Simulation summary

formula	symmetry	functional	remark	result
Ir₂Y₂Zn	C2/c, monoclinic	DFT (r2SCAN)	-	elastic constant (C44) 41.7 GPa; elastic constant (C55) 44.6 GPa; elastic constant (C66) 45.7 GPa; elastic constant (C15) -24.5 GPa; elastic constant (C25) 12.7 GPa; elastic constant (C35) 6.2 GPa
Ge₂La₂Pd₃	C2/m, monoclinic	DFT (r2SCAN)	-	elastic constant (C46) -4.2 GPa
AuEuIn	Pnma, orthorhombic	DFT (r2SCAN)	-	elastic constant (C44) 36.0 GPa; elastic constant (C55) 13.6 GPa; elastic constant (C66) 16.9 GPa
AsBaPRu₂	I4mm, tetragonal	DFT (r2SCAN)	-	elastic constant (C11) 190 GPa; elastic constant (C12) 83.1 GPa; elastic constant (C13) 58.7 GPa; elastic constant (C33) 97.9 GPa; elastic constant (C44) 33.2 GPa; elastic constant (C66) 98.3 GPa
AlSe₂	C2/m, monoclinic	r2SCAN+rVV10	elastically unstable	elastic constant (C44) 3.3 GPa; elastic constant (C55) 19.2 GPa; elastic constant (C66) 3.2 GPa; elastic constant (C15) 0.6 GPa; elastic constant (C25) -1.6 GPa; elastic constant (C35) 8.2 GPa
ErGeNi	Pnma, orthorhombic	DFT (r2SCAN)	-	elastic constant (C44) 82.5 GPa; elastic constant (C55) 70.3 GPa; elastic constant (C66) 61.9 GPa
Bi₄TeY₅	I4/m, tetragonal	r2SCAN+rVV10	-	elastic constant (C16) 19.4 GPa
Ge₂La₆Se₃Si	C2/m, monoclinic	r2SCAN+rVV10	-	elastic constant (C11) 139 GPa; elastic constant (C12) 23.3 GPa; elastic constant (C13) 24.4 GPa; elastic constant (C22) 108 GPa; elastic constant (C23) 58.2 GPa; elastic constant (C33) 105 GPa
zinc silicate	Pbca, orthorhombic	DFT (r2SCAN)	-	elastic constant (C44) 47.6 GPa; elastic constant (C55) 43.3 GPa; elastic constant (C66) 33.8 GPa
GaLa₂Pt₄Si₃	P4̄m2, tetragonal	DFT (r2SCAN)	-	elastic constant (C11) 226 GPa; elastic constant (C12) 86.9 GPa; elastic constant (C13) 124 GPa; elastic constant (C33) 218 GPa; elastic constant (C44) 69.6 GPa; elastic constant (C66) 19.5 GPa
Ag₄Ca₃Si₂	C2/m, monoclinic	DFT (r2SCAN)	-	elastic constant (C44) 24.1 GPa; elastic constant (C55) 16.1 GPa; elastic constant (C66) 22.6 GPa; elastic constant (C15) -18.5 GPa; elastic constant (C25) -3.6 GPa; elastic constant (C35) -22.9 GPa
BaO₆PbTe	P312, trigonal	DFT (r2SCAN)	-	elastic constant (C11) 175 GPa; elastic constant (C12) 96.3 GPa; elastic constant (C13) 47.5 GPa; elastic constant (C33) 91.0 GPa; elastic constant (C44) 32.1 GPa; elastic constant (C15) -13.4 GPa